{"compound": "Cu3AgBr2Cl6", "space_group": "Cm, #8", "method": "PBEsol+DMFT", "calculated band gap [eV]": 0.00}
{"compound": "In2Ga3As2Sb3", "space_group": "Imm2", "system": "(100) surface, 6.5 Å film", "method": "HISS", "calculated band gap [eV]": 0.56}
{"compound": "MgHg2Zn2Se5 (100)", "space_group": "I-4m2, #119", "system": "6.2 Å thick film", "method": "MS-B86bl", "calculated band gap [eV]": 1.37}
{"compound": "LiCaSn (11-20)", "space_group": "P-6m2, #187", "system": "9.7 Å thick film", "method": "GGA-PBEsol", "calculated band gap [eV]": 0.00}
{"compound": "trilithium niobate (110)", "space_group": "Pmn21, #31", "system": "8.5 Å thick film", "method": "GGA-PBEsol", "calculated band gap [eV]": 5.17}
{"compound": "Nb6NiCu", "space_group": "I4/mmm", "system": "(100) surface, 6.9 Å film", "method": "WC", "calculated band gap [eV]": 0.00}
{"compound": "WO3", "space_group": "R-3c", "method": "HSE", "calculated band gap [eV]": 2.12, "expt.": "WO3 (phase not stated): band gap = 2.8 eV (indirect, approximate)"}
{"compound": "Sc4RhGa3", "space_group": "P4/mmm", "method": "HSEsol", "calculated band gap [eV]": 0.00}
{"compound": "ordered Cd0.75Zn0.25Se", "space_group": "I-42m, #121", "method": "rMS-RPBEl", "calculated band gap [eV]": 0.96}
{"compound": "Mg3Y3IrZn2 (10-10)", "space_group": "P-62m, #189", "system": "6.2 Å thick film", "method": "HSE", "calculated band gap [eV]": 0.00}
{"compound": "Hf2AlN", "space_group": "R-3m", "system": "(11-20) surface, 6.3 Å film", "method": "SOGGA", "calculated band gap [eV]": 0.00}
{"compound": "K2HfF6", "space_group": "P-62m", "method": "evGW@r²SCAN", "calculated band gap [eV]": 12.03}
{"compound": "Mg2Rh2Al", "space_group": "P4/mbm", "system": "(100) surface, 6.3 Å film", "method": "HSE", "calculated band gap [eV]": 0.00}
{"compound": "B4PAsSb2", "space_group": "R3m", "system": "(11-20) surface, 8.7 Å film", "method": "r²SCAN", "calculated band gap [eV]": 0.44}
{"compound": "LiCl", "space_group": "P63/mmc", "system": "(10-10) surface, 12.3 Å film", "method": "HSE", "calculated band gap [eV]": 6.96, "expt.": "bulk LiCl (Fm-3m): band gap = 9.33 eV"}
{"compound": "VMoS2Se2", "space_group": "Cm, #8", "method": "r²SCAN+D3(BJ)", "calculated band gap [eV]": 0.00}